First-principles data

With r2SCAN+rVV10, we obtain for the (0001) surface of RhAl3 in P63/mmc (3.9 Å film) an average DOS within approximately ±0.2 eV of the Fermi level of 1.397 states/eV per atom.

Calculations on AuCa2Ga in P4/mmm, #123 with DFT (LDA) yield an average DOS within approximately ±0.2 eV of the Fermi level of 0.552 states/eV per atom.

With r2SCAN+rVV10, we obtain for the (10-10) facet of Ge7Nb10 in P-31m, #162 (thickness t = 13.4 Å) an average DOS within approximately ±0.2 eV of the Fermi level of 0.624 states/eV per atom.

With DFT-r2SCAN, we obtain for the (100) facet of Ni8Pt in I4/mmm, #139 (thickness t = 15.0 Å) an average DOS within approximately ±0.2 eV of the Fermi level of 1.149 states/eV per atom, a DOS spin polarization near EF of -74.10 % and a highest spin magnetic moment among all atomic sites of 0.964 μB.

Calculations on the (101) facet of Al5Cu4Ni in P4/mmm, #123 (thickness t = 11.6 Å) with DFT-HSE06 yield an average DOS within approximately ±0.2 eV of the Fermi level of 0.214 states/eV per atom.

With GAM, we obtain for a (001) film of ZrAgAl (about 11 Å thick (on the ordered crystal's own axes), with Hg for the outermost Ag) an average DOS within approximately ±0.2 eV of the Fermi level of 0.546 states/eV per atom.

Calculations on a two-dimensional structure of Mo3Se8Ta in Pm, #6 (number of layers: 1) with DFT (LDA) yield an average DOS within approximately ±0.2 eV of the Fermi level of 0.383 states/eV per atom.

Calculations on the (100) facet of Ba2CaSr6 in C2/m, #12 (thickness t = 12.5 Å) with DFT (LDA) (remark: doubtful) yield an average DOS within approximately ±0.2 eV of the Fermi level of 1.263 states/eV per atom.

Calculations on the (100) surface of Ti4Co in I4/m (14.0 Å film) with DFT-HSE06 yield an average DOS within approximately ±0.2 eV of the Fermi level of 0.766 states/eV per atom.

Calculations on AlMgPt2 in P4/mmm, #123 with DFT (LDA) yield an average DOS within approximately ±0.2 eV of the Fermi level of 0.279 states/eV per atom and a mean Fermi speed of 7.103 10⁵ m/s.

Calculations on the (001) surface of Pd4Al in P213 (9.9 Å film) with DFT-r2SCAN yield an average DOS within approximately ±0.2 eV of the Fermi level of 0.466 states/eV per atom.

Calculations on a (110)-oriented film of Au2CuTa (around 8 Å in thickness) with HISS+SOC yield an average DOS within approximately ±0.2 eV of the Fermi level of 0.478 states/eV per atom.

Calculations on the (100) facet of S2Sb5Se5 in C2/m, #12 (thickness t = 13.1 Å) with BEEF-vdW yield an average DOS within approximately ±0.2 eV of the Fermi level of 0.208 states/eV per atom.

Calculations on the (110) surface of La4CSe3 in P2/c (10.7 Å film) with MS-PBEl yield an average DOS within approximately ±0.2 eV of the Fermi level of 0.381 states/eV per atom.

With WC, we obtain for the (100) facet of AlMo in P4/nmm, #129 (thickness t = 9.6 Å) an average DOS within approximately ±0.2 eV of the Fermi level of 0.781 states/eV per atom.

With DFT-r2SCAN, we obtain for the (101) facet of Co3Rh2 in I4/mmm, #139 (thickness t = 10.3 Å) an average DOS within approximately ±0.2 eV of the Fermi level of 1.092 states/eV per atom, a DOS spin polarization near EF of -42.95 % and a highest spin magnetic moment among all atomic sites of 2.093 μB.